DFT results

rev-vdW-DF2//r2SCAN+rVV10 run on otherwise H-capped (2×2) AlN(0001) bearing adatoms of nitrogen, reaction C2H5* → C2H5(g) (desorption of a radical) at a surface N adatom, a neighbouring Al bears H, 1.00 nm² cell (remark: not checked against measurements) finished: E_des = 4.09 eV
rev-vdW-DF2//r2SCAN+rVV10 run on otherwise clean GaAs(001)-β2(2×4), reaction CH3* → CH3(g) (desorption of a radical) at a surface Ga atom at the trench's edge, a neighbouring As bears nothing, 2.55 nm² cell (remark: not checked against measurements) finished: E_des = 1.60 eV
RPBE//r2SCAN+rVV10 run on otherwise H-covered 4H-SiC(0001) with bilayer steps, reaction NH2* → NH2(g) (desorption of a radical) at a surface C atom at a step's edge, a neighbouring C bears H, 2.62 nm² cell (remark: not checked against measurements) finished: E_des = 2.63 eV
ωB97M-V//r2SCAN+rVV10 run on H-covered GaN(0001), reaction H* → H(g) (desorption of a radical) at a surface Ga atom, H on three top atoms in four, 1.05 nm² cell (remark: not checked against measurements) finished: E_des = 3.74 eV
RPBE//r2SCAN+rVV10 run on otherwise clean (2×4)-reconstructed (001) surface of GaP with mixed dimers, reaction CH3* → CH3(g) (desorption of a radical) at a surface Ga atom, a neighbouring P bears nothing, 2.36 nm² cell (remark: not checked against measurements) finished: E_des = 1.15 eV
r2SCAN+rVV10 run on otherwise H-capped (2×2) InN(0001) bearing adatoms of nitrogen, reaction CH3* → CH3(g) (desorption of a radical) at a surface N adatom, a neighbouring In bears H, 1.30 nm² cell (remark: not checked against measurements) finished: E_des = 3.61 eV
RPBE//r2SCAN+rVV10 run on otherwise clean GaSb(110), reaction CH3* → CH3(g) (desorption of a radical) at a surface Ga atom, a neighbouring Sb bears nothing, 1.58 nm² cell (remark: not checked against measurements) finished: E_des = 1.25 eV
HSE06-D3(BJ)//r2SCAN+rVV10 run on H-precovered 4H-SiC(0001) surface with bilayer steps, bare only where the reaction needs open sites, reaction Cl* → Cl(g) (desorption of a radical) at a surface C atom at a step's edge, a neighbouring C bears H, 2.62 nm² cell (remark: not checked against measurements) finished: E_des = 3.31 eV
HSE06-D3(BJ)//r2SCAN+rVV10 run on H-passivated InP(001)-2×2, except at the reaction site, reaction CH3* → CH3(g) (desorption of a radical) at a surface P atom, one H on each dimer, a neighbouring P bears H, 1.39 nm² cell (remark: not checked against measurements) finished: E_des = 3.21 eV
RPBE//r2SCAN+rVV10 run on otherwise H-covered GaN(0001), reaction Cl* → Cl(g) (desorption of a radical) at a surface Ga atom, H on three top atoms in four, a neighbouring Ga bears H, 1.05 nm² cell (remark: not checked against measurements) finished: E_des = 4.09 eV